First-principles data

orthorhombic WSO2 in Cmmm, orthorhombic / HSE12s+SOC (remark: doubtful: the cell and its end members may not have kept one structure) / energy of mixing from WO3 and WS3 in the P6/mmm structure: 307.6 meV/atom